With r2SCAN+rVV10, we obtain for ThTe₂Cl₂ in No. 12 a states at the Fermi level of 0.19 per eV per atom.
Calculations on cubic Laves phase CeAl₂ with DFT (r2SCAN) yield a states at the Fermi level of 1.00 per eV per atom.
Calculations on Ba₂NiP₃ in No. 14 with DFT (r2SCAN) yield a states at the Fermi level of 0.48 per eV per atom.
Calculations on Y₂CuGa in No. 225 with DFT (r2SCAN) yield a states at the Fermi level of 0.57 per eV per atom.
Calculations on AgIrVO₆ in No. 163 with DFT (r2SCAN) yield a states at the Fermi level of 0.21 per eV per atom.
With r2SCAN+rVV10, we obtain for La2SnSe in I41/amd a states at the Fermi level of 0.22 per eV per atom.
With DFT (r2SCAN), we obtain for Ho₃Pt₄ in No. 148 a states at the Fermi level of 0.33 per eV per atom.
With DFT (r2SCAN), we obtain for ScTiCo₂ in No. 123 a states at the Fermi level of 0.40 per eV per atom.
Calculations on MnGaSe₃ in No. 36 with r2SCAN+rVV10 yield a states at the Fermi level of 0.25 per eV per atom.
With DFT (r2SCAN), we obtain for SrLa₂Sn₉ in No. 123 a states at the Fermi level of 0.55 per eV per atom.
With DFT (r2SCAN), we obtain for NiRuIn₂ in No. 123 a states at the Fermi level of 0.44 per eV per atom.
Calculations on Sr₃Cu₂FeO₉ in No. 164 with DFT (r2SCAN) yield a states at the Fermi level of 0.44 per eV per atom.
With r2SCAN+rVV10, we obtain for RbCd₄As₂P in No. 166 a states at the Fermi level of 0.025 per eV per atom.
With r2SCAN+rVV10, we obtain for La₆Sn₂BiSe₃ in No. 12 a states at the Fermi level of 0.26 per eV per atom.
Calculations on LaYIn4 in Imm2 with DFT (r2SCAN) yield a states at the Fermi level of 0.55 per eV per atom.
With DFT (r2SCAN), we obtain for Ta3Mo in Immm a states at the Fermi level of 0.88 per eV per atom.